Computed values

When atomic H adsorbed on Ru(10-15) precovered with 2.2 tmm per nm² (1.35 nm² cell, tmm: trimethylenemethane) is calculated with optB88-vdW//rev-vdW-DF2 (remark: the same calculation in rev-vdW-DF2 missed its lab check on clean surfaces; the layer rearranges into a lower form than its reference; the layer has a lower arrangement that the search missed; the search may have missed a lower arrangement of the layer), the formation energy relative to H2(g) is -0.63 eV and the shift in adsorption energy vs. the clean surface (positive if weaker) is -0.02 eV.
When a Ga atom (bonded to 4 O; to 5 O without the defect; 2.27 Å from the defect) at an O vacancy holding one H (charge +1; as H on metal; the missing O was bonded to 3 Ga; nearest metals Ga at 1.7 Å, Ga at 2.1 Å, Ga at 2.3 Å, Ga at 3.3 Å and Ga at 3.3 Å) in a-Ga2O3 is calculated with HSE06 on r2SCAN geometries (remark: such values missed their lab check; a learned potential made the glass), the ⁷¹Ga quadrupolar coupling constant C_Q is 32.7 MHz.
We ran DD-r2SCAN on the Fe_Hf defect in hafnon (HfSiO4) (spin state with total moment 7 μB for defect charge +1 and 6 μB for defect charge 0, metastable form of the defect at charge 0) (remark: such values missed their lab check) and found that its effective phonon frequency ħΩ for charge state +1 in the +1/0 configuration coordinate diagram is 31 meV, its reorganization energy in charge state 0, from the optimized geometry of charge state +1 is 1.43 eV, its Huang-Rhys parameter for charge state 0, from the relaxed geometry of charge state +1 is 40 and its effective phonon frequency ħΩ for charge state 0 in the +1/0 configuration coordinate diagram is 31 meV.
We ran rev-vdW-DF2 on CH3NCH* → CH3NC* + H* on Al/Ru-terminated RuAl(110) and found that its r(C···H) of the scissile bond in the transition structure is 1.41 angstrom, its imaginary frequency of the transition state (magnitude, rigid slab) is 654 cm^-1, its net atomic Bader charges summed over the adsorbate in the transition state is -0.43 e and its ZPE difference between transition state and initial state is -0.17 eV.
We ran ωB97X-D3(BJ) on the transition state of the gas-phase protolysis ReF6 + HN(CH3)2 → Re(N(CH3)2)F5 + HF (doublet path) and found that its r(Re–F) for the bond being broken is 2.49 angstrom, its MBO of the breaking Re–F bond is 0.28, its r(H–N) for the bond being broken is 1.40 angstrom, its MBO of the breaking H–N bond is 0.27, its interatomic distance R(Re-N) of the incipient bond is 2.04 angstrom and its Mayer bond order of the forming Re-N bond is 0.97.
When an O vacancy holding one H in amorphous In-Al-Zn oxide (In:Al:Zn = 3:1:2) (mean over sites) is calculated with DFT (r2SCAN) (remark: a learned potential made the glass; not checked against measurements; in r2SCAN it would probably ionise first at some sites), the lowest Em for one H jump from metal to metal, charge +1 is 1.33 eV and the minimum one-step migration barrier of H from a metal cation to a lattice oxygen, giving OH, in the +1 charge state is 0.98 eV.
We ran rev-vdW-DF2 on r2SCAN+rVV10 geometries on one Kr atom in LaAlO3 (amorphous) (at the minimum-energy site of one simulation cell, centre 1.92 Å from the closest atom of the guest-free glass, closest contact Kr···O = 2.87 Å) (remark: not checked against measurements; a learned potential made the glass; bonds of the glass change) and found that its gas insertion energy E_ins (w.r.t. the free gas, negative for binding) is 1.18 eV.
When Ir on Al's site in wurtzite AlN in P63mc (charge -2, spin 1, about C3v symmetry, nucleus: N with 4 Al at 1.87 to 1.92 Å, 3.44 Å from the atom with the most spin, mean of 6 alike) is calculated with PBEsol on HSE06 geometries, the ¹⁴N Fermi contact hyperfine constant is 0.77 MHz, the ¹⁴N dipolar HFCC A_dip (A∥ = A_iso + 2A_dip) is 0.28 MHz, the ¹⁴N nuclear quadrupole coupling constant is -0.16 MHz and the net unpaired spin inside the atomic Voronoi polyhedron is 0.011 electrons.
When the molybdenum-containing Σ = 5 (001) twist boundary in face-centred cubic Rh (on Rh sites, solute coverage 2.77 atoms/nm²) is calculated with DFT (r2SCAN) (remark: the solute changed the boundary's structure), the minimum Mo-Rh distance is 2.60 angstrom, the Q_Bader of solute Mo is 1.10 e and the change in grain boundary normal expansion with respect to the clean boundary is 0.01 angstrom.
We ran DFT (r2SCAN) on Cl trapped at a vacancy of Al in TiAl in P4/mmm (Cl next to 4 Ti and 4 Al) (remark: not checked against measurements; run without spin, though r2SCAN would give the crystal moments) and found that its binding energy of interstitial chlorine to the vacancy excluding ZPE (positive for attraction) is 3.45 eV and its E_bind(Cl_i–vacancy) incl. ZPE (attraction positive) is 3.48 eV.
We ran r2SCAN+rVV10 on wurtzite AlN with 4.17% Sr and 4.17% Ti on the cation sublattice (zero stress, one Al44Sr2Ti2N48 SQS supercell, best unconstrained minimum-energy path found for switching 48 f.u.) (remark: not checked against measurements) and found that its ferroelectric switching barrier is 81.1 meV per formula unit.
When a Hf atom (in ClHf; bonded to Cl, and to 4 O of the surface) of the adsorbed product of the step O-H* + (O)2HfCl2* → (O)3HfCl* + HCl (earlier: HfCl4 binds at O-H and loses Cl as HCl, then the grafted group loses Cl as HCl to another O-H) on OH-terminated m-HfO2(001) (7.6 bridging OH nm⁻²) (surface coverage 0.95 nm⁻²) is calculated with r2SCAN ΔSCF on r2SCAN+rVV10 geometries (remark: not checked against measurements; the product may have lower forms; less sure for a transition metal in a compound), the ΔEB(Hf 4f7/2) relative to Hf bound to 4 Cl in HfCl4(g) is -3.22 eV, the initial-state contribution to the Hf 4f7/2 core-level shift relative to Hf bonded to 4 Cl in gas-phase HfCl4 is -2.18 eV and the Hf 4f7/2 BE shift due to final-state effects, referenced to Hf with 4 bonded Cl neighbors in HfCl4 vapor is -1.04 eV.
When the product complex of the gas-phase protolysis Cu(P(CH3)3)Cp + HI → Cu(P(CH3)3)I + CpH (singlet) is calculated with PW6B95-D3(BJ)//ωB97X-D3(BJ) (remark: not checked against measurements), the relative enthalpy ΔH at 298 K (isolated reactants taken as zero) is -117.5 kJ mol⁻¹.
We ran LAK ΔSCF on r2SCAN geometries on an O atom (of a hydroxyl; neighbours Zn at 2.02 Å (which has 5 O), In at 2.33 Å (5 O), In at 2.33 Å (5 O); H at 0.991 Å; 0.99 Å from the defect) at interstitial H (charge -1; as a hydroxyl; nearest metals Zn at 2.5 Å, In at 2.7 Å, In at 2.8 Å, In at 3.0 Å and Zn at 3.1 Å) in amorphous phase of In-Ga-Zn-O with 2:1:2 cation stoichiometry (remark: a learned potential made the glass; metals trap two of the electrons, and in HSE06 such forms are almost never as stable as charge +1; includes a lasting rearrangement of the glass; without the cell's charged background, about 0.2 eV higher per unit of positive charge) and found that its O 1s core-level shift (CLS) from the mean O binding energy in the pristine film is 0.70 eV.
We ran transition-state theory on RPBE//r2SCAN+rVV10 on the reaction ZrCl4 → ZrCl3* + Cl* (dissociative adsorption) on bare siloxane-terminated α-quartz SiO2(0001) (simulation box cross-sectional area: 1.44 nm2) (remark: r2SCAN+rVV10 missed its lab check on barriers; may be largely strain) and found that its log10(r/s⁻¹) per free site from the gas at 1 Torr and 100 °C is -64.9, its log10(r/s⁻¹) per free site from the gas at 1 Torr and 200 °C is -51.1, its log10(r/s⁻¹) per free site from the gas at 1 Torr and 300 °C is -42.0 and its log10(r/s⁻¹) per free site from the gas at 1 Torr and 400 °C is -35.7.
We ran DFT (r2SCAN) on an O atom (neighbours Ga at 1.87 Å (which has 4 O), Ga at 1.95 Å (4 O), Zn at 2.07 Å (4 O), Zn at 2.16 Å (4 O); 2.89 Å from the defect) at an O vacancy (charge +2; the missing O was bonded to 3 Zn; nearest metals Zn at 2.1 Å, Zn at 2.7 Å, Zn at 2.7 Å, Ga at 3.2 Å and Zn at 3.3 Å) in amorphous Ga-Zn-O with Ga:Zn = 1:2 (remark: not checked against measurements; a learned potential made the glass; includes a lasting rearrangement of the glass; without the cell's charged background, about 0.2 eV higher per unit of positive charge; with the core hole its sign may differ) and found that its O 1s BE shift (initial state only) vs. mean O BE of the defect-free film is 0.69 eV and its defect-induced initial-state shift in the O 1s binding energy of the same atom is 0.71 eV.
We ran PBEsol on r2SCAN geometries on the Rh_N defect in N1 V1 in P-6m2, No. 187 (remark: not checked against measurements; may not be converged with the cell's size) and found that its heat of solution of rhodium (references: bulk Rh, N2) is 9.56 eV.
When a V_As-Ga_As pair in ZB GaAs (spin state with total moment 1 μB for defect charge 0 and 0 μB for defect charge -1, metastable form of the defect at charge -1) is calculated with hybrid DFT (HSE06) (remark: such values missed their lab check), the full width at half maximum of the emission band at 0 K for electron capture at charge 0 is 0.13 eV and the free-to-bound emission linewidth at 0 K (hole capture in charge state -1) is 0.12 eV.
We ran rev-vdW-DF2 on 6-layer MoS2 stacked AbA BcB AbA BcB CaC BcB from bottom to top (site letters run upward through the stack, cations lowercase and anions uppercase) (remark: not checked against measurements; this method probably binds layers somewhat too strongly) and found that its interlayer E_bind (per interface) is 22.66 meV/Å².
When the Pd_B defect in c-BN is calculated with DD-RSH-CAM, the shortest Pd–N separation, defect charge +2 is 1.85 angstrom, the off-center displacement of Pd (charge state +2) is 0.06 angstrom, the shortest Pd–N separation, defect charge +1 is 1.85 angstrom, the off-center displacement of Pd (charge state +1) is 0.01 angstrom, the shortest Pd–N separation, defect charge 0 is 1.89 angstrom and the off-center displacement of Pd (charge state 0) is 0.01 angstrom.
We ran DFT (r2SCAN) on vacancy-assisted scandium migration in Si2 Zr1 in Cmcm, No. 63 (on Zr's site, paired with a Zr vacancy, axes c < a < b, rich limits from the pure elements or spontaneous vacancy formation, competing phases ignored) (remark: this method missed its lab check; diffusion in real samples may be far faster) and found that its diffusion activation energy at the equilibrium vacancy concentration under Zr-rich conditions is 8.26 eV and its diffusion activation energy at the equilibrium vacancy concentration under Si-rich conditions is 6.68 eV.
We ran transition-state theory with Eckart tunneling on PW6B95-D3(BJ)//ωB97X-D3(BJ) on the gas-phase proton-transfer reaction SiF4 + (CH3)3CNH2 → SiF3NHC(CH3)3 + HF (remark: the same calculation in ωB97M-V missed its lab check on rates) and found that its log10 k_HPL at 100 °C (k in cm³/molecule/s) is -27.4, its log10 k_HPL at 200 °C (k in cm³/molecule/s) is -24.7, its log10 k_HPL at 300 °C (k in cm³/molecule/s) is -22.9 and its log10 k_HPL at 400 °C (k in cm³/molecule/s) is -21.6.
When an In atom (with a share of the trapped electrons; neighbours O at 2.09, 2.19, 2.27 and 2.56 Å; nearest metal In at 3.20 Å; 1.71 Å from the defect) at an O vacancy with one H 3.4 Å away (charge -1; as H on metal; the missing O was bonded to 3 In and 1 Zn; the metals nearest to the vacant site are In at 1.7 Å, In at 2.0 Å, In at 2.4 Å, In at 2.5 Å and Zn at 3.7 Å) in amorphous In-Zn-O with In:Zn = 5:1 is calculated with DFT (r2SCAN) (remark: not checked against measurements; a learned potential made the glass; the structure isn't a minimum in HSE06; it may ionize in a larger cell; metals trap two of the electrons, and in HSE06 such forms are almost never as stable as charge +1; without the cell's charged background, about 0.2 eV higher per unit of positive charge; with the core hole its sign may differ), the In 1s BE shift (initial state only) vs. mean In BE of the defect-free film is 0.38 eV and the defect-induced initial-state shift in the In 1s binding energy of the same atom is 0.36 eV.
We ran DFT (PBEsol) on one Mo adatom at the A step of Ti(0001), the step with a square microfacet (remark: the adatom is metastable, as it's lower once it enters or rearranges the surface) and found that its distance to the nearest Ti atom at the step's foot is 2.42 angstrom and its unsigned Hirshfeld atomic spin moment at the foot of the step is 0.00 Bohr magnetons.
When the anatase polymorph of TiO2 with 1 O-site vacancy and substitution of 2 Ti by Nd per 16 formula units (most favorable arrangement found, P1 symmetry, no external stress, a ≤ b in the ideal anatase frame) is calculated with PBEsol on r2SCAN+rVV10 geometries (remark: not checked against measurements; the anatase cell is partly reconstructed; functionals give different space groups), the average Born effective charge of Nd along the a axis is 4.52 e.
When H2O on acac-precovered Mo(321) (1.8 acac/nm²) (1.67 nm² cell, acac: acetylacetonate) is calculated with RPBE//rev-vdW-DF2 (remark: the same calculation in rev-vdW-DF2 missed its lab check on clean surfaces; the layer has a lower arrangement that the search missed), the adsorbate binding energy (negative = attractive) is 0.05 eV.
When Si cluster model Si(OH)3-SiH(SiH3)2 undergoing Si-Si oxidation by aqueous peroxyacetic acid (3 additional explicit water molecules, 1 M etchant, stepwise oxidation) is calculated with LC-ωPBE-D3(BJ)/SMD//B3LYP-D4 (remark: this method missed its lab check; in ωB97M-V/SMD it lies below a neighboring minimum, so is no barrier from that side), the free energy of the hydrogen-transfer transition state TS2 with respect to the isolated reactants at 25 °C is 56.3 kJ mol⁻¹.
We ran hybrid DFT (HSE06) on interstitial Ta in wurtzite BeO in P63mc and found that its shortest Ta–O separation, defect charge +5 is 1.87 angstrom, its shortest Ta–O separation, defect charge -1 is 1.84 angstrom, its shortest Ta–O separation, defect charge -2 is 1.97 angstrom, its shortest Ta–O separation, defect charge -3 is 2.07 angstrom and its shortest Ta–Be separation, defect charge -5 is 1.94 angstrom.
We ran CCSD(T)//ωB97X-D3(BJ) on the gas-phase dissociative electron attachment e⁻ + SnCl3(SMe) → SnCl2(SMe)⁻ + Cl (remark: not checked against measurements) and found that its 0 K thermochemical threshold energy is -0.07 eV.
We ran hybrid DFT (HSE06) on the Rh_Si defect in 4H-SiC (4H polytype, charge -2, spin 3/2, on the hexagonal site of Si, about C3v symmetry, nucleus: Si with 4 C at 1.82 to 1.91 Å, 3.09 Å from the atom with the most spin, mean of 3 alike) and found that its net unpaired spin inside the atomic Voronoi polyhedron is 0.023 electrons, its integrated s spin density inside the atomic PAW sphere is 0.002 electrons, its l = 1 component of the spin population in the atom's PAW sphere is 0.003 electrons and its integrated d spin density inside the atomic PAW sphere is 0.006 electrons.
We ran HSE06 on r2SCAN geometries on a Ga atom (bonded to 4 O; 2.80 Å from the defect) at interstitial H (charge +1; as a hydroxyl; nearest metals Zn at 2.3 Å, Zn at 2.4 Å, Ga at 2.8 Å, Zn at 3.1 Å and Ga at 3.2 Å) in amorphous phase of In-Ga-Zn-O with 1:1:2 cation stoichiometry (remark: such values missed their lab check; a learned potential made the glass; the sign means little, as η is near 1) and found that its ⁷¹Ga quadrupolar coupling constant C_Q is 12.1 MHz.
When [In(C2H8N2)3]³⁺ in aqueous solution (octahedral, singlet, ligand bound by 6 amine N; ligand, in any protonation state: ethylenediamine) is calculated with ωB97M-V/SMD//B3LYP-D4 with no outer waters, the IAO charge on In is 1.45 e, the mean intrinsic atomic orbital charge per ethylenediamine ligand is 0.52 e and the intrinsic atomic orbital (IAO) charge of the most positive hydrogen is 0.344 e.